DFT results

[SCAN+rVV10] PtGe (Imm2), on the lattice of SnGe: density of states within about 0.4 eV of the Fermi energy = 0.518 states/eV per atom
[r2SCAN meta-GGA] YNi4Sn (Cmmm): density of states within about 0.4 eV of the Fermi energy = 0.767 states/eV per atom
[DFT (PBEsol)] AgAl5 (C2/m): density of states within about 0.4 eV of the Fermi energy = 0.383 states/eV per atom
[AM05] Hf3Rh6Zn2Ga (Immm): density of states within about 0.4 eV of the Fermi energy = 0.466 states/eV per atom
[GFN1-xTB (tight binding)] Nb4S5Se3 (P3m1): density of states within about 0.4 eV of the Fermi energy = 1.092 states/eV per atom
[DFT-LDA] Ti6HfNb2In3 (Cmmm), -2.4% biaxial strain in the (001) plane: density of states within about 0.4 eV of the Fermi energy = 1.173 states/eV per atom
[vdW-DF-cx] ScAl2 (P63/mmc): density of states within about 0.4 eV of the Fermi energy = 0.604 states/eV per atom
[HSE06 hybrid DFT] Y6C2NO3 (C2/m): density of states within about 0.4 eV of the Fermi energy = 0.122 states/eV per atom, ΔH_mix relative to Y2NO (R-3m) and Y2CO (R-3m) = -34.75 meV/atom